DFT-LDA run on TaW3Se6Te2 in P3m1, trigonal finished: density of states within about 0.4 eV of the Fermi level = 0.247 states/eV per atom
r²SCAN run on HfTa2Nb2C5 in C2/m, monoclinic, substitutional Si impurity at the C site (next to 1 Hf, 2 Nb and 3 Ta), 1/15 substitution finished: density of states within about 0.4 eV of the Fermi level = 0.313 states/eV per atom
GGA-PBEsol run on La2Au4GaGe3 in P-4m2, tetragonal finished: density of states within about 0.4 eV of the Fermi level = 0.364 states/eV per atom
MS-PBEl run on BaCo2Ga3 in Cmcm, orthorhombic, neutral Ga-on-Co antisite defect, supercell size: 24 atoms finished: density of states within about 0.4 eV of the Fermi level = 0.627 states/eV per atom
HSE run on La3TiAlS7 in P6_3, hexagonal, substitutional Se impurity at the S site (site 3 of 3), 1/14 substitution (remark: doubtful: the cells may be in different spin or electronic states, so their differences needn't come from the stated change) finished: density of states within about 0.4 eV of the Fermi level = 0.006 states/eV per atom
HSE run on 2H-NbS2 in P63/mmc, Bi substituting for S, 1 in 16 (remark: doubtful: the cells may differ in a second way, such as a distortion that only some of them made, so their differences needn't come from the stated change) finished: density of states within about 0.4 eV of the Fermi level = 0.409 states/eV per atom
HISS run on Fe3Co3PdNi9 in Pm, monoclinic, neutral Ni vacancy (site 4 of 9), supercell size: 32 atoms finished: density of states within about 0.4 eV of the Fermi level = 0.202 states/eV per atom, spin polarisation near the Fermi level = -2.54 %, net spin moment of the cell = 45.87 μB, largest spin moment on one atom = 3.345 μB
HISS run on TaNb2Mo13 in P4/mmm (remark: doubtful) finished: density of states within about 0.4 eV of the Fermi level = 0.336 states/eV per atom